Simulation summary

Q: What does DFT (PBEsol) give for ordered Cd0.8Hg0.2S0.8Se0.2(11-20) [R3m, rhombohedral] (film thickness 8.3 Å)?
A: The VBM depth below vacuum is 5.82 eV.